{"compound": "intermetallic FeCo₅Ga₄", "space_group": "P4/mmm", "system": "+1.6% biaxial strain in the (100) plane", "method": "DFT-r2SCAN", "magnetic moment per atom [μB/atom]": 0.6}
{"compound": "Pt2Co3Rh", "space_group": "Pmm2", "method": "DFT-PBEsol", "magnetic moment per atom [μB/atom]": 1.1}
{"compound": "MgV₂Se₄ (magnesium vanadium selenide)", "space_group": "Fd-3m", "method": "DFT-PBEsol", "magnetic moment per atom [μB/atom]": 0.6}
{"compound": "Ag3PrBi2", "space_group": "P-3m1", "method": "TASK", "magnetic moment per atom [μB/atom]": 0.4}